Q: What does hybrid DFT (HSE06) give for double perovskite Ba2ZnWO6 (r²SCAN-relaxed geometry)?
A: The calculated lowest direct bandgap is 4.56 eV.

Q: What does r2SCAN0 give for rock-salt AgF?
A: The calculated lowest direct bandgap is 4.11 eV.
When it is measured, the smallest direct gap is 4.63 eV (single crystal, direct transition at zone centre).